Relaxed structures from a DFT study of randomly placed Ar atoms on Si sites in TiSi2 (Fddd); 2.9 per 100 lattice sites, or 4% of the Si sites

They can include metastable forms, forms that only their symmetry keeps from distorting, and reference structures, such as a clean host or a free molecule. Many lattices were held, and may come from another functional. Learned potentials proposed many of the starting structures, and made any amorphous part.

A periodic cell (6 Ar, 134 Si and 70 Ti atoms), relaxed in PBEsol with the lattice free:
210
Lattice="-4.7877 -12.3487 4.2945 4.7887 4.0967 12.828 -11.9803 8.2277 4.2682" pbc="T T T"
Si -1.128 -0.713 1.92
Ti -3.598 -2.078 2.127
Si -3.574 0.566 2.142
Si -1.218 -3.382 2.162
Si -2.451 1.495 4.248
Ti -4.809 -8.255 4.255
Si -2.398 -6.9 4.287
Si -4.802 -5.453 4.29
Ti -2.403 -4.161 4.297
Ti -7.182 -4.097 4.306
Si -4.859 -2.815 4.257
Si -7.205 -1.337 4.294
Ti -4.844 0.037 4.286
Ti -0.056 0 4.279
Si -7.241 1.316 4.276
Si -9.577 2.772 4.292
Ti -7.173 4.103 4.285
Ar -2.313 -1.301 4.373
Si -9.494 5.541 4.384
Si -4.972 2.712 4.481
Ti -6.025 -10.251 6.37
Ar -8.407 -8.965 6.38
Si -3.598 -8.752 6.387
Si -10.859 -7.423 6.405
Si -5.932 -7.403 6.425
Ti -8.387 -6.121 6.425
Ti -3.597 -6.136 6.419
Si -1.193 -4.858 6.423
Si -10.774 -4.788 6.418
Si -5.993 -4.804 6.425
Si -8.391 -3.371 6.418
Si -3.612 -3.403 6.43
Ti -1.209 -2.096 6.391
Ti -10.779 -2.047 6.413
Ti -5.992 -2.038 6.431
Si -13.158 -0.701 6.393
Si -8.406 -0.71 6.426
Si -10.782 0.706 6.42
Si -6.073 0.74 6.424
Si -1.227 0.752 6.428
Ti 1.119 2.044 6.392
Ti -13.185 2.055 6.415
Ti -8.397 2.055 6.431
Si -10.782 3.376 6.422
Si -1.231 3.379 6.388
Si -3.614 4.808 6.416
Ti -10.795 6.126 6.444
Ti -5.995 6.163 6.413
Ti -3.606 2.024 6.451
Si -6.041 3.435 6.491
Si -8.367 4.798 6.452
Si -3.834 -0.62 6.66
Si 0.094 -1.483 8.386
Si -4.792 -9.544 8.526
Ti -2.405 -8.198 8.524
Si -11.92 -5.46 8.535
Si -11.953 -2.773 8.546
Si -14.366 -1.303 8.502
Si -4.847 1.354 8.55
Si -11.977 2.72 8.549
Si 2.305 2.801 8.549
Ti -0.018 4.096 8.53
Si -2.411 5.448 8.54
Si -9.574 6.861 8.548
Ti -7.185 -8.2 8.553
Si -9.567 -6.896 8.573
Si -4.789 -6.868 8.562
Si -7.186 -5.432 8.56
Si -2.4 -5.447 8.56
Ti -14.361 -4.093 8.551
Ti -9.573 -4.112 8.551
Ti -4.797 -4.106 8.562
Si -7.205 -2.772 8.556
Si -2.415 -2.799 8.56
Si -9.577 -1.355 8.551
Ti -11.979 -0.015 8.55
Ti -7.206 -0.01 8.576
Ti -2.409 -0.005 8.59
Si -9.591 1.323 8.559
Si -0.038 1.31 8.566
Si -7.212 2.745 8.582
Si -2.417 2.787 8.567
Ti -9.575 4.085 8.557
Ti -4.797 4.107 8.575
Si -11.887 5.295 8.585
Si -7.174 5.427 8.579
Si -4.871 -1.409 8.66
Ti -13.16 -2.025 10.643
Si -10.912 7.438 10.616
Si -3.623 -7.529 10.678
Ti -6.01 -6.191 10.685
Ti -1.198 -6.221 10.679
Si -13.053 -4.918 10.662
Si -3.63 -4.863 10.687
Si -8.383 -4.847 10.685
Si -1.198 -3.59 10.681
Si -10.754 -3.391 10.696
Si -6.024 -3.432 10.688
Ar -15.405 -3.295 10.724
Ti -8.385 -2.068 10.697
Ti -3.607 -2.086 10.732
Ti 1.228 -2.091 10.678
Si -10.752 -0.704 10.671
Si -6.028 -0.708 10.728
Si -13.153 0.731 10.68
Si -8.395 0.702 10.7
Si -3.699 0.786 10.679
Si 1.236 0.776 10.746
Ti -10.782 2.036 10.694
Ti -5.999 2.045 10.706
Ti -1.221 2.09 10.708
Si -8.394 3.361 10.7
Si -3.609 3.402 10.706
Si 1.154 3.394 10.673
Si -10.746 4.773 10.712
Si -5.994 4.797 10.712
Si -1.225 4.829 10.677
Ti -8.389 6.144 10.699
Ti -3.602 6.159 10.69
Si -5.88 7.434 10.651
Ar -1.256 -0.793 10.751
Ar -8.426 8.706 10.964
Ti 2.381 4.144 12.748
Si -2.413 -6.898 12.791
Si -9.547 -5.489 12.815
Si -4.815 -5.482 12.817
Si 0.017 -5.477 12.776
Ti -11.972 -4.123 12.801
Ti -7.192 -4.139 12.836
Ti -2.417 -4.116 12.794
Si -9.555 -2.8 12.831
Si -4.859 -2.839 12.827
Si 0.008 -2.809 12.83
Si -7.178 -1.386 12.836
Si -11.9 -1.348 12.811
Ti -9.581 -0.034 12.837
Ti -4.788 -0.033 12.844
Si -11.968 1.334 12.823
Si -7.182 1.308 12.83
Si -2.405 1.329 12.848
Si 2.412 1.335 12.836
Si -9.576 2.716 12.823
Si -4.789 2.741 12.841
Si -0.012 2.782 12.849
Ti -7.19 4.045 12.833
Ti -11.982 4.092 12.823
Ti -2.395 4.096 12.83
Si -9.553 5.367 12.836
Si -4.774 5.413 12.837
Si -0.024 5.416 12.805
Si -2.378 6.858 12.815
Ti 0.004 -0.014 12.859
Si -7.158 6.652 12.867
Ti -9.734 8.11 12.904
Ti -4.777 8.202 12.852
Si -14.08 -2.503 12.977
Ar -7.002 9.576 12.97
Si -2.637 -1.474 13.088
Si -1.215 -7.543 14.888
Ti -3.619 -6.204 14.917
Si -1.153 -4.808 14.864
Si -13.176 -0.656 14.921
Si -8.327 -0.71 14.937
Si -10.751 3.377 14.943
Ti -8.413 10.273 14.949
Si -5.994 -4.858 14.973
Si -8.368 -3.417 14.988
Si -3.604 -3.432 14.955
Si 1.208 -3.416 14.96
Ti -5.988 -2.081 14.989
Ti -1.195 -2.092 14.991
Ti -10.697 -2.037 14.952
Si 1.194 -0.754 14.976
Si -10.752 0.733 14.953
Si -5.984 0.708 14.965
Si -1.232 0.67 14.966
Ti -8.369 2.045 14.955
Ti -3.592 2.036 14.975
Si -5.978 3.378 14.972
Si -1.223 3.366 14.976
Si -8.355 4.8 14.972
Si -3.607 4.784 14.965
Ti -1.212 6.138 14.983
Ti -5.968 6.153 14.983
Si -3.53 7.427 14.959
Si -8.375 7.482 14.979
Si -3.663 -0.671 15.071
Si -5.701 8.772 15.251
Si -0.082 -6.894 16.911
Si -2.27 -5.503 16.851
Si -7.126 10.969 17.039
Ti -4.799 -4.129 17.105
Si -7.194 -2.785 17.102
Si -2.42 -2.775 17.097
Si -4.809 -1.365 17.132
Si -9.427 -1.237 17.076
Ti -11.955 -0.005 17.068
Ti -7.168 0.007 17.099
Si -4.798 1.341 17.111
Si -9.554 1.354 17.087
Si -7.18 2.763 17.096
Ti -9.583 4.106 17.09
Ti -4.796 4.104 17.109
Si -7.186 5.447 17.115
Si -9.59 6.87 17.104
Ti -7.198 8.218 17.146
Si -10.738 -0.672 19.239
Si -8.371 0.73 19.243
Ti -10.768 2.063 19.171
Ti -8.391 -2.078 19.27

A periodic cell (6 Ar, 134 Si and 70 Ti atoms), relaxed in PBEsol with the lattice free:
210
Lattice="-11.9778 -4.107 0.0153 2.3917 -12.3417 8.5485 -2.42 8.2374 12.8444" pbc="T T T"
Si -5.998 -3.385 2.149
Ti -8.398 -2.055 2.12
Ti -3.615 -2.048 2.136
Si -5.97 -0.675 2.117
Ti -10.818 -6.169 2.186
Si -8.47 -4.768 2.235
Si -10.805 -3.383 2.173
Si -1.26 -3.36 2.168
Si -1.203 -0.698 2.163
Si -7.094 -1.449 4.16
Si -7.19 -6.892 4.276
Si -2.395 -6.889 4.314
Si -9.611 -5.463 4.331
Si -4.805 -5.451 4.285
Ti -11.971 -4.118 4.315
Ti -7.178 -4.123 4.29
Ti -2.413 -4.118 4.31
Si -4.772 -2.791 4.284
Si -0.018 -2.778 4.306
Si -9.565 -2.748 4.294
Si -2.398 -1.361 4.29
Si -11.961 -1.343 4.27
Ti -4.776 -0.009 4.286
Si -2.367 1.339 4.294
Ti -9.591 -8.227 4.356
Si -0.088 -5.524 4.396
Si -8.075 -0.545 6.115
Si -8.405 -11.626 6.436
Ti -5.984 -10.293 6.448
Ti -1.189 -10.271 6.42
Si 1.208 -8.935 6.415
Si -3.6 -8.747 6.411
Si -6.021 -7.524 6.421
Si -1.183 -7.499 6.436
Ti -8.393 -6.203 6.424
Ti -3.603 -6.142 6.417
Si -5.993 -4.852 6.422
Si -10.792 -4.847 6.45
Si -8.371 -3.474 6.389
Si -3.601 -3.405 6.433
Ti -10.813 -2.08 6.406
Ti -5.995 -2.058 6.4
Ti -1.208 -2.07 6.428
Si -3.573 -0.736 6.405
Si -10.805 0.727 6.433
Si -1.211 0.672 6.419
Si -5.898 0.759 6.417
Ti -3.584 2.007 6.404
Si -1.122 3.3 6.39
Ti -10.793 -10.291 6.48
Si -8.45 -8.911 6.527
Si -10.81 -7.519 6.462
Si -1.226 -4.809 6.464
Ar -9.457 -1.389 8.328
Si -7.04 2.696 8.389
Si -2.415 -13.66 8.537
Si 0.047 -9.537 8.545
Ti -2.395 -8.256 8.538
Si -4.821 -6.87 8.528
Si -4.749 -1.389 8.511
Ti -7.169 0.01 8.501
Si -9.591 -15.094 8.571
Si -7.221 -13.655 8.577
Ti -9.595 -12.328 8.578
Ti -4.804 -12.312 8.559
Ti -0.006 -12.332 8.561
Si -7.206 -10.979 8.569
Si -9.608 -9.583 8.615
Si -4.817 -9.522 8.584
Ti -7.191 -8.226 8.587
Si -9.592 -6.891 8.584
Si -0.005 -6.883 8.577
Si -11.985 -5.469 8.584
Si -7.201 -5.481 8.559
Si -2.41 -5.488 8.57
Ti -9.583 -4.123 8.569
Ti -4.791 -4.134 8.559
Ti -0.005 -4.123 8.582
Si -7.06 -2.881 8.569
Si -12.065 -2.805 8.562
Si -2.388 -2.796 8.564
Ti -2.395 -0.015 8.562
Ti -12.066 0.071 8.582
Si -4.742 1.316 8.558
Si -9.592 1.459 8.587
Si -2.427 2.806 8.567
Ti -4.814 4.103 8.566
Si -2.174 -10.906 8.787
Si -3.665 -7.574 10.606
Ti -8.409 -2.069 10.63
Si -5.904 -0.673 10.582
Si -8.373 0.594 10.646
Si -8.396 -13.047 10.697
Si -5.999 -11.638 10.694
Ti -8.396 -10.29 10.718
Ti -3.602 -10.278 10.716
Ti 1.193 -10.274 10.699
Si -6.024 -8.954 10.707
Si -10.778 -8.926 10.727
Si -1.189 -8.927 10.679
Si -8.406 -7.519 10.716
Si 1.198 -7.514 10.709
Ti -10.794 -6.173 10.722
Ti -6.011 -6.183 10.688
Ti -1.2 -6.174 10.684
Si -8.402 -4.863 10.699
Si -3.603 -4.841 10.692
Si -10.814 -3.373 10.699
Si -5.962 -3.429 10.707
Si -1.212 -3.412 10.707
Ti -3.593 -2.077 10.679
Si -1.204 -0.753 10.701
Si -10.682 -0.553 10.664
Si -3.596 0.698 10.681
Ti -5.965 2.046 10.676
Ti -1.231 2.075 10.704
Si -3.605 3.4 10.723
Si -5.903 4.912 10.731
Si -1.132 -11.675 10.774
Si -13.179 0.727 10.803
Ti -10.84 2.059 10.752
Ar -8.359 3.446 10.77
Ti -3.634 6.201 10.754
Si -2.626 -6.808 12.606
Si -7.002 -1.403 12.569
Ti -7.212 -12.324 12.82
Si -4.794 -10.99 12.821
Si -7.206 -9.562 12.842
Si -2.364 -9.568 12.802
Ti -4.809 -8.222 12.806
Ti -0.005 -8.226 12.83
Si -7.215 -6.874 12.837
Si -4.863 -5.436 12.832
Si 0.004 -5.417 12.82
Ti -7.219 -4.077 12.82
Ti -2.42 -4.143 12.845
Si -9.581 -2.768 12.835
Si -4.755 -2.799 12.832
Si -0.015 -2.785 12.847
Si -2.411 -1.372 12.834
Ti -4.818 -0.013 12.826
Ti -9.566 0.149 12.844
Si -2.529 1.232 12.835
Si -7.179 1.312 12.84
Si -9.602 -10.978 12.857
Ti -9.596 -8.223 12.865
Si -9.605 -5.441 12.854
Ti -12.003 -4.137 12.861
Ar -12.154 -1.272 12.905
Si -12.074 1.545 12.886
Si -4.823 2.782 12.853
Ti -7.205 4.14 12.867
Ti -2.438 4.116 12.904
Ti -12.019 4.174 12.882
Si -9.615 5.472 12.866
Si -4.816 5.482 12.886
Si -2.454 6.927 12.88
Si -9.805 2.796 13.07
Si -3.62 -8.958 14.914
Ar -1.139 -7.406 14.919
Si -8.452 -3.57 14.934
Ti -5.988 -2.056 14.932
Ar -8.446 -0.719 14.901
Ti -10.801 -10.28 15.004
Ti -5.993 -10.297 14.951
Si -8.388 -8.943 14.987
Si -10.79 -7.498 14.994
Si -6.008 -7.509 14.958
Ti -8.397 -6.19 15.002
Ti -3.642 -6.145 14.967
Si -10.82 -4.845 14.998
Si -6.025 -4.826 14.97
Si -1.21 -4.638 14.978
Si -3.61 -3.382 14.987
Ti -10.85 -2.064 15.045
Ti -1.216 -2.024 14.977
Si -3.603 -0.722 14.974
Si -1.232 0.725 14.999
Si -10.932 0.78 14.985
Si -5.927 0.791 15.008
Ti -8.409 2.086 14.991
Ti -3.625 2.069 15.005
Si -6.018 3.414 14.993
Si -13.434 -0.612 15.274
Si -7.395 -2.696 16.915
Si -9.598 -9.501 17.134
Ti -7.222 -8.195 17.106
Si -9.64 -6.85 17.111
Si -4.819 -6.901 17.094
Si -12.011 -5.445 17.141
Si -7.202 -5.404 17.128
Si -2.402 -5.434 17.094
Ti -9.63 -4.066 17.119
Ti -4.824 -4.092 17.101
Ti -0.025 -4.109 17.122
Si -2.412 -2.756 17.122
Si -4.81 -1.311 17.105
Ti -7.224 -0.016 17.129
Ti -2.431 0.003 17.133
Si -12.063 -2.764 17.168
Si 0.124 -6.788 17.341
Si -9.79 -1.371 17.343
Si -8.498 -7.441 19.232
Si -3.575 -4.866 19.224
Si -10.825 -8.914 19.294
Ti -10.806 -6.155 19.276
Ti -6.018 -6.245 19.252
Si -8.488 -4.877 19.29
Si -1.225 -3.374 19.263
Ar -6.032 -3.264 19.31

A periodic cell (6 Ar, 134 Si and 70 Ti atoms), relaxed in PBEsol with the lattice free:
210
Lattice="-11.9672 0.0012 -4.2861 -2.3917 -12.3658 8.571 -2.3915 8.2396 12.8503" pbc="T T T"
Ti -10.749 -2.057 -2.152
Si -8.332 -0.764 -2.138
Si -10.611 0.643 -2.027
Si -11.963 -5.489 -0.037
Ti -9.571 -4.151 0.002
Si -11.971 -2.779 -0.025
Si -7.193 -2.848 0.004
Si -4.807 -1.453 0.014
Si -9.559 -1.348 -0.007
Ti -2.411 -0.195 -0.013
Ti -7.147 -0.101 0.005
Ti -11.955 0.03 0.007
Si -9.563 1.38 0.004
Si -13.208 -7.506 1.905
Ti -10.778 -6.201 2.088
Ar -8.366 -4.959 2.121
Si -13.112 -4.862 2.149
Si -10.825 -3.304 2.108
Ti -13.147 -2.045 2.139
Ti -8.355 -2.013 2.142
Si -10.763 -0.704 2.14
Si -8.41 0.639 2.069
Si -5.898 -3.357 2.167
Ti -3.575 -2.096 2.152
Si -1.189 -0.823 2.181
Si -5.961 -0.737 2.159
Si -13.143 0.73 2.161
Si -3.511 0.733 2.162
Ti -5.875 2.018 2.174
Ti -10.768 2.08 2.167
Si -13.151 3.426 2.177
Si -7.428 1.514 4.046
Ti -9.581 -8.237 4.242
Si -12.014 -9.808 4.259
Si -7.185 -6.932 4.278
Si -4.766 -5.477 4.265
Ti -7.184 -4.138 4.29
Ti -2.373 -4.146 4.282
Ti -11.957 -4.031 4.294
Si -9.548 -2.812 4.276
Si -4.75 -2.793 4.304
Si -2.381 -1.363 4.277
Si -11.952 -1.303 4.282
Si -7.157 -1.329 4.282
Ti -9.56 0.024 4.268
Ti -4.765 0.018 4.276
Si -11.98 1.356 4.298
Ti -7.187 4.139 4.323
Ti -11.986 4.153 4.321
Ar -12.078 -7.042 4.428
Si -2.399 1.349 4.364
Si -9.706 2.758 4.401
Si -4.811 2.795 4.38
Si -9.68 -5.44 4.505
Si -8.241 -8.966 6.246
Si -3.416 -8.933 6.203
Si -8.422 -11.625 6.413
Ti -10.764 -10.278 6.381
Ti -6.008 -10.319 6.372
Si -13.208 -9.034 6.441
Si -5.959 -7.446 6.388
Ti -3.566 -6.207 6.422
Si -5.961 -4.849 6.421
Si -13.167 -3.374 6.433
Si -8.366 -3.405 6.437
Si -3.553 -3.409 6.423
Ti -10.758 -2.063 6.413
Ti -5.973 -2.118 6.417
Si -8.442 -0.795 6.439
Si -3.515 -0.768 6.414
Si -13.149 -0.71 6.42
Si -10.771 0.724 6.421
Ar -6.008 0.823 6.415
Ti -13.153 2.069 6.438
Ti -8.38 2.073 6.432
Si -13.183 4.866 6.449
Si -8.406 4.866 6.429
Ti -10.786 6.193 6.437
Ti -13.195 -6.179 6.465
Ti -8.343 -6.201 6.48
Si -10.828 -4.797 6.508
Ti -3.575 2.08 6.488
Si -10.819 3.446 6.472
Si -6.002 3.613 6.457
Si -10.491 -7.682 6.669
Ar -4.955 -9.412 8.467
Ti -2.319 -8.057 8.514
Si -14.343 -1.363 8.546
Si -7.123 -11.328 8.555
Si -14.355 -9.567 8.627
Ti -12.016 -8.21 8.597
Ti -7.16 -8.175 8.599
Si -14.397 -6.878 8.569
Si -9.542 -6.682 8.64
Si -4.745 -6.668 8.589
Si -11.99 -5.453 8.602
Si -7.16 -5.399 8.588
Si -2.438 -5.305 8.589
Ti -14.354 -4.123 8.553
Ti -9.565 -4.08 8.589
Ti -4.775 -4.057 8.56
Si -11.962 -2.77 8.566
Si -7.168 -2.765 8.563
Si -2.38 -2.732 8.562
Si -9.586 -1.337 8.577
Si -4.79 -1.318 8.556
Ti -11.954 -0.002 8.555
Ti -7.174 0.014 8.55
Ti -2.384 0.023 8.578
Si -14.329 1.34 8.571
Si -9.572 1.347 8.551
Si -11.968 2.752 8.574
Si -7.167 2.789 8.567
Si -2.346 2.828 8.59
Ti -14.349 4.073 8.568
Ti -9.57 4.114 8.553
Ti -4.782 4.106 8.572
Si -11.946 5.424 8.573
Si -7.184 5.457 8.558
Si -2.399 5.484 8.592
Si -14.328 6.718 8.551
Si -9.555 6.885 8.567
Ar -2.819 -11.069 8.691
Ar -9.356 -9.507 8.807
Si -4.574 1.436 8.797
Si -8.33 3.436 10.631
Si -3.602 -7.522 10.697
Si -13.25 -7.439 10.723
Ti -10.782 -6.178 10.732
Ti -5.992 -6.191 10.722
Si -13.186 -4.802 10.723
Si -8.375 -4.815 10.722
Si -3.623 -4.819 10.724
Si -10.779 -3.399 10.714
Si -5.986 -3.391 10.704
Ti -8.373 -2.06 10.683
Ti -13.158 -2.05 10.694
Ti -3.592 -2.041 10.693
Si -10.771 -0.718 10.698
Si -5.972 -0.712 10.684
Si -13.145 0.706 10.68
Si -8.368 0.699 10.684
Ti -10.764 2.038 10.675
Ti -5.984 2.048 10.718
Si -13.146 3.4 10.707
Si -3.584 3.408 10.717
Si -10.76 4.799 10.706
Si -5.98 4.805 10.71
Ti -8.386 6.134 10.716
Ti -3.616 6.185 10.727
Si -6.051 7.441 10.694
Si -8.368 -7.438 10.78
Si -3.521 0.662 10.785
Ti -3.597 -10.311 10.877
Si -6.1 -8.922 10.938
Si -11.077 -8.772 10.976
Si -9.368 2.665 12.621
Ti -7.176 -4.118 12.846
Si -14.351 -2.788 12.822
Si -9.568 -2.77 12.821
Si -4.774 -2.786 12.822
Si -11.959 -1.358 12.837
Si -7.173 -1.372 12.803
Ti -14.338 -0.025 12.769
Ti -9.567 0.004 12.831
Ti -4.785 -0.029 12.84
Si -11.968 1.308 12.823
Si -7.136 1.282 12.843
Si -4.773 2.723 12.837
Ti -7.173 4.066 12.841
Ti -4.773 -8.235 12.913
Si -11.991 -6.87 12.869
Si -7.164 -6.876 12.894
Si -9.578 -5.451 12.865
Si -4.797 -5.453 12.861
Si -14.375 -5.443 12.876
Ti -11.968 -4.121 12.851
Si -4.786 5.371 12.854
Ti -5.988 -2.071 14.923
Ti -15.55 -2.031 14.917
Si -8.348 -0.741 14.931
Si -3.567 -0.709 14.938
Si -5.973 -7.498 15.03
Ti -3.604 -6.165 15.014
Ti -8.387 -6.148 15.003
Si -15.593 -4.787 15.016
Si -10.782 -4.843 14.991
Si -5.999 -4.828 14.987
Si -13.179 -3.412 14.979
Si -8.404 -3.429 14.954
Si -3.589 -3.399 14.966
Ti -10.774 -2.107 14.954
Si -13.198 -0.752 14.964
Si -10.773 0.504 14.966
Si -5.961 0.68 14.959
Ti -8.352 2.028 14.974
Ti -3.574 2.05 14.956
Si -5.958 3.376 14.981
Si -3.574 4.798 14.98
Si -7.22 -2.727 17.024
Si -9.552 -1.368 17.041
Si -4.755 -1.41 17.02
Si -7.182 -5.474 17.136
Ti -14.297 -4.215 17.145
Ti -9.583 -4.12 17.129
Ti -4.78 -4.127 17.097
Si -11.967 -2.803 17.099
Ti -7.189 -0.002 17.071
Si -4.805 1.359 17.053
Si -6.2 -3.489 19.041
